At the r²SCAN+U shifted to the HSE06 gap level, BiMnO3 (space group C2/c) shows a long-wavelength index of refraction of 2.67, an optical dielectric constant of 7.14, a real refractive index (589 nm) of 2.98, a long-wavelength refractive-index anisotropy of 0.099, a birefringence Δn at 589 nm of 0.288 and an absorption threshold for vertical transitions at α = 1 μm⁻¹ of 1.71 eV.
According to HSE, Fe4 Sc1 V1 (space group F-43m) has a calculated energy gap of 0.00 eV.
According to r²SCAN, Ca1 Mg9 Rh2 (space group I41/amd) has an Im ε_inter at ħω = 3 eV of 6.4 and an Im ε_inter at ħω = 5 eV of 3.0.
At the r²SCAN level, Fe2 Pt5 Rh1 (space group Pbam) shows an average volume per atom of 14.5 Å^3/atom.
At the r²SCAN level, In2 Np1 O6 (space group P42/mnm) shows an energy above the convex hull of 4 meV atom⁻¹, a cohesive energy (E_coh) of 5.26 eV per atom, a ρ of 7.76 g/cm^3 and a ΔE_f with SOC of -2.376 eV per atom.
According to r²SCAN+rVV10, Ge2 La6 Se3 Te1 (space group C2/m) has an average volume per atom of 30.1 Å^3/atom.
According to r²SCAN, Ca1 Ir3 Si2 (space group Imma) has a worst-axis ρ_0λ of 44.1 ×10⁻¹⁶ Ω m².
According to r²SCAN, Ga1 Rh1 Zn1 (space group Pmmm) has a gallium electric field gradient (V_zz) of 17.4 ×10²¹ V/m², an EFG asymmetry (Ga) of 0.67, a magnitude of e²qQ/h at the Ga site of 71.8 MHz and a highest pure quadrupole resonance frequency of gallium of 38.5 MHz.
According to r²SCAN, Sc2Rh5ZnGe2 (space group P4/mbm) has a PDOS(E_F) of scandium 3d orbitals per eV per atom of Sc of 0.20, a PDOS(E_F) of rhodium 4d orbitals per eV per atom of Rh of 0.17, a PDOS(E_F) of zinc 3d orbitals per eV per atom of Zn of 0.005, a PDOS(E_F) of germanium 4s orbitals per eV per atom of Ge of 0.024 and a PDOS(E_F) of germanium 4p orbitals per eV per atom of Ge of 0.093.
At the r²SCAN+U level, CuMg6ZnO8 (space group P4/mmm) shows an average volume per atom of 9.4 Å^3/atom.
At the r²SCAN level, LiUAsN (space group P4/nmm) shows a U atomic magnetic moment μ(U) of 1.07 Bohr magnetons, an As atomic magnetic moment μ(As) of -0.14 Bohr magnetons and a N atomic magnetic moment μ(N) of -0.13 Bohr magnetons.
At the HSE level, As1 Na1 O4 Zn1 (space group P63) shows a calculated minimum direct energy gap of 4.96 eV and a calculated band-gap energy (incl. SOC) of 4.96 eV.